When a pair made of indium replacing gallium and the nitrogen self-interstitial in gallium mononitride (total magnetization (μB): 2 for q = +1, 1 for q = 0, metastable minimum for q = 0) is calculated with r2SCAN (remark: the pair isn't bound at some charges; such barriers missed their lab check, and real ones can be far lower), the classical activation energy for electron capture at charge +1, from the CC diagram is 0.01 eV, the Marcus-theory energy barrier to electron capture, initial charge +1 is 0.00 eV and the Marcus activation energy for hole capture by the defect in charge state 0 is 0.08 eV.
When nickel replacing titanium in rutile (titanium(IV) oxide) (total spin moment of 0 μB in the 0 charge state and 1 μB in the -1 charge state) is calculated with r2SCAN (remark: the same atoms are lower as another defect; the spin is unsure; a lower electronic state was found; depends on the cell's size; from an extrapolated curve; such barriers missed their lab check, and real ones can be far lower), the classical activation energy for electron capture at charge 0, from the CC diagram is 0.39 eV.